crystal, space group, case, method, remark, result, expt.
yellow-phase RbSnI₃, -, -, HSE06+D3, -, calculated minimum direct band gap 2.62 eV; calculated density 4.90 g/cm3; formation energy ΔE_cp relative to the most competing phases -11 meV atom⁻¹, -
Fe1 Ta8, I4/mmm, (301) slab, r2SCAN, -, work function Φ 4.7 eV, -
spinel Ni₂GeO₄, -, -, Boltzmann equation in r²SCAN, without scattering by spins, "max-to-min anisotropy ratio of the phonon thermal conductivity at 300 K from r²SCAN BTE calculations 1.00; smallest principal value of the lattice thermal conductivity tensor at 300 K from the Boltzmann transport equation with r²SCAN 35.89 W/mK; κ_l,avg at T = 300 K (r²SCAN) 35.89 W/mK", -
Ge1 Pt1 Se1, Pca2₁, -, phonons at Γ and the response to a field (r²SCAN+rVV10), -, static dielectric constant used in AMSET 23.9; effective PO phonon energy ħω_PO 26 meV, -
Co5 Ga6, Immm, -, PBEsol, -, bulk modulus K 178 GPa, -
wurtzite-derived Zn₃WN₄, -, -, r2SCAN, -, "κ_lat along the a axis at 300 K from the phonon Boltzmann equation in r2SCAN 36.85 W/mK; lattice contribution to the thermal conductivity along b at 300 K (Boltzmann transport, r2SCAN meta-GGA) 33.03 W/mK; lattice thermal conductivity along the c axis at 300 K (BTE, r2SCAN) 41.21 W/mK; cutoff MFP giving half of the total lattice thermal conductivity at 300 K by the BTE with the r2SCAN meta-GGA 210.0 nm; direction-averaged phonon thermal conductivity of the isotopically pure crystal at 300 K from the Boltzmann transport equation with r2SCAN 42.03 W/mK; four-phonon contribution to the total scattering rate of heat-carrying phonons at 300 K (BTE, r2SCAN) 8.0 %", -
La3Co4Si4, I-43m, -, r2SCAN, -, calculated density 6.50 g/cm3; formation energy ΔE_cp relative to the most competing phases 45 meV atom⁻¹; cohesion energy 5.09 eV/atom; DOS at the Fermi level 0.42 per eV per atom, -
Ag1 Cd1 Cu1 Si1 Te4, I-4, -, HSE06, -, calculated band gap 1.5 eV, -
Ca1 O4 Rh2, Pnma, -, G0W0 with the Bethe-Salpeter equation (from r²SCAN), -, calculated E_g^opt (G0W0+BSE) 1.96 eV; lowest direct exciton energy (G0W0+BSE) 1.98 eV; calculated E_b of the optical-gap exciton 0.28 eV, -
Ag1 P1 Rb1 S3, C2/m, -, HSE06, -, calculated minimum direct band gap 2.86 eV; calculated band-gap energy (incl. SOC) 2.82 eV, -
Cr, Im-3m, (110) surface, r2SCAN, -, surface energy per unit area 2.8 J m⁻², "Cr (bcc, Im-3m): mean surface energy 2.2 J/m²"
In4SnSe4, Pa-3, -, r2SCAN, -, V/N 30 Å3/atom, -
Pd2GaTe, P21/c, -, r²SCAN+rVV10, -, E_form -0.5 eV/atom, -
Ge2Se3, R-3m, -, r²SCAN+D4, -, V/N 22 Å3/atom, -
LaAgOTe, P4/nmm, "temperature: 900, bands: hse06, carriers: holes, doping: 19", strained cells' stresses (r²SCAN), -, longitudinal (P-wave) modulus fed into AMSET 112 GPa, -
Mo3Mn3C, Fd-3m, -, r2SCAN, -, calculated density 8.51 g/cm3; formation energy ΔE_cp relative to the most competing phases 13 meV atom⁻¹; cohesion energy 4.92 eV/atom; DOS at the Fermi level 0.52 per eV per atom, -